Simulation summary

DFT (PBEsol) gives Zn substituting for Al (next to 8 Al and 4 V) in VAl2 [Fddd] (1 in 32) (remark: doubtful: it relaxed to a cell whose proportions differ from the given one's by over 8%) a density of electronic states g(E) within roughly 0.4 eV on either side of the Fermi level of 0.674 states/eV per atom. r²SCAN+D4 gives Ga_i^{×} in GaCsS3 [P2_1/c, monoclinic] (40-site supercell) a M_tot per cell of 1 Bohr magnetons and a largest on-site spin moment of 0.278 Bohr magnetons. HISS predicts that H_i^{×} in sodium hexafluoroferrate [P2_1/c, monoclinic] (40-site supercell) (remark: doubtful) has a calculated max. energy gap near E_F of 1.920 eV. HSE06 hybrid DFT predicts that Cu2C2N2SeS [Pm, monoclinic] has an average electron effective mass of 0.49 m_e. DFT (PBEsol) predicts that the (110) surface of IrNi5Zn4 [P4/mmm] (5.6 Å film) has a surface energy γ of 2.14 J/m2. r2SCAN meta-GGA predicts that FeMn3 (100) [I4/mmm, tetragonal] (film 3.5 angstroms in thickness) (remark: doubtful: it includes the strain energy of another functional's geometry) has a surface energy γ of 1.76 J/m2. r2SCAN meta-GGA gives Zn_Ag in AgRhMg4 [P4/mmm, tetragonal] (sublattice concentration 1/4) (remark: doubtful) an energy of substitution of 0.33 eV. PBEsol+U predicts that Cr_Ga in zinc-blende gallium nitride [F-43m, cubic] (with 12.5% chromium) has a M_tot per cell of 3 Bohr magnetons and a largest on-site spin moment of 2.560 Bohr magnetons. r²SCAN+rVV10 gives a nanosheet of MoWSTe3 [P2_1/m, monoclinic] (1L nanosheet) (remark: doubtful) an electron affinity (EA) of 4.06 eV. DFT (PBEsol) predicts that AlCa2Sr [P4mm, tetragonal] has a density of electronic states g(E) within roughly 0.2 eV on either side of the Fermi level of 0.842 states/eV per atom and a ⟨v_F⟩ of 3.422 10⁵ m/s. DFT (PBEsol) gives V_Sc^{×} in Rh6ZrSc [P4/mmm, tetragonal] (32-site supercell) a density of electronic states g(E) within roughly 0.4 eV on either side of the Fermi level of 0.964 states/eV per atom. optB88-vdW predicts that CaPt4Al6 [P-6m2] has a density of electronic states g(E) within roughly 0.4 eV on either side of the Fermi level of 0.372 states/eV per atom. DFT (PBEsol) gives Ga2Ni4Y2Sr (010) [C2/m, monoclinic] (film 4.1 angstroms in thickness) an electron work function of 2.65 eV. r2SCAN meta-GGA predicts that HgCd3Te4 (11-20) [P3m1, trigonal] (film 11.5 angstroms in thickness) has an ionisation energy of 5.47 eV. r²SCAN+D3(BJ) gives Hf2Br5I [Amm2, orthorhombic] an a-axis lattice constant of 6.195 Å, a lattice parameter b of 11.74 Å, a c lattice constant of 7.079 Å, a ρ of 5.697 g/cm^3, a mean nearest-neighbor separation of 2.695 Å and a mean interatomic distance between hafnium and its 7 nearest neighbouring atoms of 2.748 Å. MS-B86bl predicts that the (11-20) surface of NbAuAl [P-6m2] (6.6 Å film) has a density of electronic states g(E) within roughly 0.2 eV on either side of the Fermi level of 0.786 states/eV per atom. MACE-MPA-0 (machine-learned potential) gives Si_Ni^{×} (next to 5 Si and 3 V) in Ni2VSi3 [R3m, rhombohedral] (24-atom supercell, elemental reference states) a defect formation energy of 1.29 eV. MACE-MPA-0 (machine-learned potential) gives Cu_Ag^{×} (site 2 of 4) in Cu2Ag7 [C2/m, monoclinic] (36-atom simulation cell, Cu-rich chemical potentials) a defect formation energy of 0.43 eV. vdW-DF predicts that the (001) surface of V [Fd-3m] (4.6 Å film) has a density of electronic states g(E) within roughly 0.2 eV on either side of the Fermi level of 1.468 states/eV per atom. DFT (PBEsol) gives TaHfN [P4/nmm, tetragonal] an incompressibility of 239 GPa. HSE12s gives Pt_As^{×} (5-fold site) in AuPtBaAs2 [P4/nmm, tetragonal] (30-site supercell) a density of electronic states g(E) within roughly 0.4 eV on either side of the Fermi level of 0.326 states/eV per atom. revTPSS gives Sn_Nb in Ru3NbTa2 [P4/mmm, tetragonal] (sublattice concentration 1/4) a density of electronic states g(E) within roughly 0.4 eV on either side of the Fermi level of 0.915 states/eV per atom. r2SCAN meta-GGA gives V_Si^{×} (site 5 of 5) in GeSi7 [Pmma, orthorhombic] (32-atom simulation cell, Si-rich chemical potentials) a defect formation energy of 3.73 eV. r2SCAN meta-GGA predicts that Hg substituting for Al (next to 6 Ni) in ZrNiCuAl [P-3m1] (1 in 8) has an a-axis lattice constant of 4.169 Å, a c lattice constant of 8.010 Å, an average distance from the dopant site to its 6 nearest neighbors of 2.598 Å and a ΔV/V (per-atom volumes) of 1.250 %. DFT-LDA gives LaScH2I4 [C2/m] a hole effective mass (harmonic mean over directions) of 1.347 m_e. vdW-DF-C09 gives In3MgBa (100) [I-4m2, tetragonal] (film 9.5 angstroms in thickness) (remark: doubtful: it includes the strain energy of another functional's geometry) a surface energy γ of 0.90 J/m2. DFT-LDA predicts that Zn2HgS3 (100) [Imm2, orthorhombic] (film 5.8 angstroms in thickness) has an electron affinity (EA) of 4.45 eV. HSE06 hybrid DFT predicts that the (110) surface of La3NPSb [P21/m] (11.5 Å film) has an electron affinity (EA) of 2.87 eV. HSE06 hybrid DFT gives strontium tellurate [C2/c, monoclinic] a calculated minimum vertical band gap of 3.204 eV. rev-vdW-DF2 gives a nanosheet of 1T-chromium ditelluride [P-3m1, trigonal] (1L nanosheet) a calculated band gap of 0.00 eV. HSE06 hybrid DFT gives Zr2Hf5N7 [I4/mmm, tetragonal] an E_f of -1.79 eV/atom. HSE06 hybrid DFT gives PbLi2GeSe4 (100) [I-42m, tetragonal] (film 3.4 angstroms in thickness) an ionisation energy of 6.18 eV.